| Formula | Symmetry | Theory | Field gradient Vzz (La) [×10²¹ V/m²] | Field gradient's asymmetry (La) | Quadrupole coupling size (La) [MHz] | Highest NQR line (La) [MHz] | Field gradient Vzz (Hf) [×10²¹ V/m²] | Field gradient's asymmetry (Hf) |
|---|---|---|---|---|---|---|---|---|
| LaHfZrN3 | P21/m | r²SCAN | -5.43 | 0.71 | 27.1 | 5.49 | -15.2 | 0.59 |